We ran HSE06 on r2SCAN geometries on an O atom (bonded to 1 In, 1 Ga and 2 Zn at 1.85 to 2.17 Å) in InGaZnO<sub>4</sub> in the amorphous phase (quenched structure 2, no defects) (remark: such values missed their lab check; a learned potential made the glass) and found that its ¹⁷O quadrupolar coupling constant C_Q is -2.02 MHz.